Formula  Space group  Case  Functional  Remark  Static εr
Ba4SbICl4  No. 8  +1.5% strain along the [010] axis, no transverse cell relaxation  GGA-PBEsol  -  10.2
SrIn2I4  No. 12  1 GPa  r²SCAN  -  13.3
BaSiF6 (barium hexafluorosilicate)  No. 148  -  r2SCAN+D3(BJ)-ATM  -  9.2
InGaAlP3  No. 44  -  GGA-PBEsol  -  12.4
Ba2CN2Cl2  C2/m  -  GGA-PBEsol  -  7.8
AgAlS2 (silver aluminum sulfide)  No. 194  -  r²SCAN  -  9.4
LiO2Cl  No. 63  -  r2SCAN+D4  -  5.0
BeAg2GeS4  No. 121  -  GGA-PBEsol  doubtful  10.5
Be5S4Te  I-4m2  -  GGA-PBEsol  -  7.8
Rb3KS2  No. 115  -  GGA-PBEsol  -  6.4
NbRhSi  F-43m  -  GGA-PBEsol  doubtful  31.3
Cd3PCl3  No. 6  -  GGA-PBEsol  doubtful  8.3
Ba3P2O8  R-3m  +2.25% shear strain between [1-100] and [11-20]  GGA-PBEsol  -  16.0
InAl2P2As  No. 156  -  GGA-PBEsol  doubtful  12.3
Sr3Al2As4  C2/c  at 0.5 GPa  GGA-PBEsol  doubtful  17.3
CaMgO2 (calcium magnesium oxide)  No. 152  -  GGA-PBEsol  -  17.9
NaGaGeS4  No. 82  -  r²SCAN  -  7.5
Lu2YBiO6  No. 146  -  r²SCAN  -  25.2
K3F2Br  Immm  -  SG4  -  6.2
AgCd2InS4  No. 121  -  GGA-PBEsol  doubtful  10.7
NaSrIrH6  No. 156  -  r²SCAN  -  10.1
LiGaSTe  No. 9  -  r²SCAN  -  8.7
NaGaO2 (sodium gallate)  No. 166  -  r²SCAN  -  10.1
Al5P2AsN2  No. 119  3 GPa  r2SCAN+D4  -  11.1